{"compound": "wz-ZnO:Na,B with 16.7% Na and 16.7% B as percentages of all cation sites", "system": "0 GPa, Zn₃₂Na₈B₈O₄₈ quasirandom supercell, single configuration", "method": "r2SCAN+rVV10", "mean Born effective charge of O (perpendicular to c) [e]": -1.89, "mean Born effective charge of O (along c) [e]": -1.99}
{"compound": "amorphous In2O3", "system": "O atom (bonded to 4 In; 3.68 Å from the defect) at interstitial H (charge -1; as a hydroxyl; nearest metals In at 2.6 Å, In at 2.7 Å, In at 2.7 Å, In at 2.7 Å and In at 2.9 Å)", "method": "HSE06 on r2SCAN geometries", "remark": "such values missed their lab check; a learned potential made the glass; it may ionize in a larger cell; metals trap two of the electrons, and in HSE06 such forms are almost never as stable as charge +1; the sign means little, as η is near 1", "quadrupole coupling C_Q of ¹⁷O [MHz]": -2.52}